DFT results

At the r2SCAN-D4//ωB97X-D3(BJ) level, the gas-phase dissociative ionization e⁻ + InMe2(nBu) → InMe2⁺ + nBu + 2 e⁻ (remark: not checked against measurements) shows a thermochemical reaction threshold ΔE(0 K) of 8.14 eV.
At the PBE0-D3(BJ)//ωB97X-D3(BJ) level, gaseous Si(CH2SiMe3)F3 (name: trifluoro(trimethylsilylmethyl)silane) (remark: this method's mean absolute error is over its lab check's limit; the ion is at best metastable; a dipole-bound anion wouldn't show in this basis) shows an adiabatic electron affinity (AEA) of -0.73 eV.
According to LAK on r2SCAN geometries, a Ga atom (bonded to 5 O at 1.89 to 2.03 Å) in amorphous InGaZnO_x (In/Ga/Zn molar ratio 2/3/1) (defect-free, melt-quenched sample 2) (remark: such values missed their lab check; a learned potential made the glass; the sign means little, as η is near 1) has a ⁷¹Ga C_Q of 13.3 MHz.
According to HSE06, IrSn4 (Ccce, #68) (structure optimized with r2SCAN, axes chosen so that b > a > c) has a ballistic-limit conductance per cross-sectional area, current crossing the (111) plane of 0.401 ×10¹⁵ S/m².
According to r2SCAN+rVV10, the reaction [C4H7O]* + Ru(EtCp)2 → EtCp* + [C4H7O]Ru(EtCp)* (Ru(EtCp)2 = bis(ethylcyclopentadienyl)ruthenium) at a full inhibitor layer of butanal (bound by butanal → C4H7O* + ½ H2; 6.1 per nm²) on Co (0001), bare (1.47 nm² of surface per supercell) (remark: not checked against measurements; a structure isn't fully relaxed; a surface atom is drawn up, over an unknown barrier; from a constrained structure, not a true saddle) has a transition-state energy relative to the separated reactants of 8.13 eV and a transition-state energy relative to the adsorbed state of 8.64 eV.
According to r2SCAN+rVV10, a surface Si atom (bonded to 2 Si, and to F and N of the adsorbate; 0.5 Å above the adsorbate-free surface's top heavy atom) beside reacted NF3 (split into F2N (on Si) and F (on Si)) on Si(111) with a full monolayer of H, one bound to each top Si atom (surface coverage 0.87 nm⁻²) (remark: other products may be lower) has a Si-Si bond distance of 2.36 angstrom, a surface–adsorbate Si–F bond length of 1.61 angstrom and a surface–adsorbate Si–N bond length of 1.86 angstrom.
According to TASK on r2SCAN geometries, P63mc ZnO containing 2.6×10²¹ cm⁻³ of Sr_Zn substitutional defects (6.25% of Zn sites) (regularly spaced neutral dopants, constrained to the pristine r2SCAN cell, no SO coupling) (remark: not checked against measurements) has a shift of the valence band maximum on doping, referenced to the host atomic cores of 0.074 eV, a VBM spectral weight of 79 %, a Sr character of the VBM of 0.4 %, an energy shift of the bottom of the conduction band on doping, with the cores of the host atoms lined up of 0.174 eV, an unfolded spectral weight of the conduction band minimum of 89 % and a proportion of the CBM wavefunction residing on Sr of 1.3 %.
At the r2SCAN level, a Si dangling bond (backed by three Si, a model of the Pb1 centre) with added OH near the interface of (001) silicon with a Si4O5N2 overlayer (at a depth of 1.1 Å in the Si from interface 2) (remark: one site in one model; shallow levels aren't counted; a lower structure may be missing) shows a Fermi-level-independent charge state within the band gap of Si of 0.00 e.
According to r2SCAN+rVV10, wurtzite GaN with Zn on 8.33% of the cation sites and Nb on 4.17% of the cation sites (stress-free, one quasi-random Ga42Zn4Nb2N48 cell) has an effective coordination number (ECN) of N of 4.0 and an average bond length of N of 1.951 angstrom.
At the ωB97M-V/SMD//B3LYP-D4 level, the intermediate in the aqueous cleavage of the Si-H bond of Si(SiH3)3-H (a cluster model of silicon) by water (helped by NH3) (3 further explicit waters, etchant at 1 mol/L, associative path; at this point: adduct) shows a Wiberg index of the scissile Si–H bond to the leaving group of 0.88, an IAO partial charge of the central Si of 0.38 e, an IAO-derived partial atomic charge on the H being displaced of -0.16 e and a Si-O WBO (newly formed bond) of 0.38.
At the transition-state theory on optB88-vdW//r2SCAN+rVV10 level, H2 adsorbed on β-Si3N4(0001) with 6.0 OH and 6.0 NH per nm², carrying the product of O-H* + Ru(EtCp)2 → O-Ru(EtCp)* + EtCpH (1.50 nm² of surface per supercell) (remark: not checked against measurements; includes a rearrangement of the surface; the slab has a lower form) shows an Arrhenius activation energy Ea,des for desorption of the intact molecule, T = 250 °C of 0.32 eV, a log10[k_des,mol (s⁻¹)] at 150 °C of 11.3, a log10[k_des,mol (s⁻¹)] at 250 °C of 12.0, a log10[k_des,mol (s⁻¹)] at 350 °C of 12.5 and a log10[k_des,mol (s⁻¹)] at 450 °C of 12.9.
At the rev-vdW-DF2 level, atomic H coadsorbed with 1.1 preadsorbed C6H6 per nm² on Mo(110) (slab area 1.75 × 10⁻¹⁴ cm² per cell) shows a shortest interfacial H–Mo bond, adsorbate H to surface Mo of 1.94 angstrom.
According to rev-vdW-DF2, the reaction cyclo[CH(O)CH2CH2CHCHCH]* → chd* + O* on W(110) (chd: 1,3-cyclohexadiene) has an O–C distance in the transition state, breaking bond of 1.76 angstrom, a magnitude of the imaginary frequency at the transition state in the rigid-slab approximation of 359 cm^-1, a transition-state net Bader charge of the adsorbate of -1.61 e and a ZPE(TS) − ZPE(reactant state) of -0.07 eV.
At the optB88-vdW//rev-vdW-DF2 level, the reaction Rh(MeCp)(chd)* + O* → Rh(cyclo[C(CH2)CHCHCHCH])(chd)* + OH* on Rh(211) (chd: 1,3-cyclohexadiene) (remark: this method puts whole depositions too far uphill; a bond is so stretched that an adsorbate may be little more than its pieces) shows a reaction energy for separately adsorbed reactants and products of -1.67 eV.
At the PBE0-D3(BJ)//ωB97X-D3(BJ) level, the gas-phase dissociative electron attachment e⁻ + BiMe3 → BiMe2⁻ + CH3 (remark: not checked against measurements) shows a thermochemical reaction threshold ΔE(0 K) of 1.30 eV.
According to G0W0@r2SCAN + r2SCAN relaxation energies, interstitial Au in Si2ON2 (Cmc21) (remark: a lower state may be missing; spin-orbit coupling matters here, and is left out; less sure for a partly filled d or f shell; a charge may not be stable; the carriers may be the host's own; an unsure finite-size correction; the host's gap may be too narrow; not converged with the cell's size; not checked against measurements) has a trap level Et − Ev (+2/+1) of 0.04 eV.
At the ωB97M-V/SMD//B3LYP-D4 level, the aqueous cleavage of the Si-H bond of Si(SiH3)3-H (a cluster model of silicon) by two HF (3 additional explicit water molecules, 1 M preassociated etchant, direct pathway without adduct formation) (remark: this method missed its lab check) shows a largest free energy barrier at 25 °C measured from the reactants or any preceding minimum of 101.2 kJ/mol and a log10 k (Eyring, per bond, k in s⁻¹, 25 °C, 1 M preassociated etchant) of -4.9.
According to r2SCAN, Al at the Σ5 symmetric tilt grain boundary on the (310) plane with [001] tilt axis in fcc Cu (one segregated atom for every 0.81 nm² of boundary) (remark: only its sign was checked against measurements) has a change in ideal work of separation per segregant atom, Rice-Wang thermodynamic model, segregant remaining at its as-fractured site (negative if embrittling) of 0.16 eV and a change in work of separation per unit area (solute left in its as-cleaved position) of 0.03 J/m^2.
At the RPBE level, clean ZrN(100) with adsorbed HF (coverage 0.73 per nm², reacted: split into F (on Zr) and H (on Zr), 1 F-H bond opened) (remark: the program warned about an electronic state) shows a closest bonding distance of adsorbate F to surface Zr of 1.98 angstrom.
According to r2SCAN+rVV10, the reaction In(CH3)3(g) + NH2* → NH(In(CH3)2)* + CH4(g) (exchange with a surface group; the two bonds swap partners) at a surface Al atom on otherwise adsorbate-free AlN(10-10) surface (next to an H-covered N atom, in-plane cell area 1.23 nm²) (remark: the reference surface relaxed to a lower form; the surface rearranged as it relaxed) has a transition-state interatomic distance of the In–N bond made in the reaction of 3.12 angstrom, a transition-state interatomic distance of the C–H bond made in the reaction of 1.30 angstrom, a d(In–C) at the TS (bond cleaved) of 2.52 angstrom, a d(N–H) at the TS (bond cleaved) of 1.52 angstrom and a minimum possible magnitude of the imaginary frequency at the saddle point of 1032 cm^-1.
According to HSE06 ΔSCF on r2SCAN geometries, a vacancy of O in rutile GeO2 (P42/mnm) (charge 0, atom: Ge with 5 O at 1.81 to 1.86 Å, 2.1 Å from the defect) (remark: such values missed their lab check) has a binding-energy shift of the Ge 2p photoemission peak from its position in the defect-free material of 0.09 eV.
At the LDA level, an antiparallel bilayer of PtSe2 on SnS2 midway between AbC AcB and AbC BaC stacking (anion positions in capital letters, lowest plane first, strained to remove the lattice mismatch) (remark: not checked against measurements; rough, as the gap is nearly or fully closed) shows a stacking energy ΔE_stack relative to the AbC AcB registry of 28.40 meV per unit cell, an interlayer separation measured between the facing planes of atoms of 2.917 angstrom and an electrostatic potential of the top vacuum region relative to the bottom one of 2.9 mV.
At the HSE06 (partly with r2SCAN force constants) + T-matrix and Boltzmann transport level, a Cl-on-O substitution (Cl_O) in monoclinic gallia (threefold-coordinated O site with two octahedral Ga neighbors, charge state +1, free-carrier scattering neglected, defect concentration 1×10²⁰ cm⁻³, directionally averaged) (remark: the same calculation in r2SCAN missed its lab check on dopants that give free carriers; the defect's scattering is probably a little low; probably a little high, from the phonon mesh) shows a relative lowering of the 300 K lattice thermal conductivity of 9.4 % and a 1/κ_defective − 1/κ_pristine at 300 K of 6.4 m K/kW.
According to r2SCAN, Ca-Ti co-doped wurtzite AlN with 16.7% Ca and 16.7% Ti on the cation sites (film orientation (0001), -2% biaxial strain, single quasi-random Al32Ca8Ti8N48 supercell, mono-domain) (remark: not checked against measurements) has a piezoelectric coefficient e33 of 1.04 C/m2, a piezoelectric coefficient e31 of -0.71 C/m2, a piezoelectric coefficient e15 of -0.41 C/m2 and an effective e31 of a clamped film of -1.14 C/m2.